K2SrCdBiSb (I212121), on the lattice of K2CaCdBiSb | hybrid DFT (HSE06) | theoretical smallest direct gap: 0.964 eV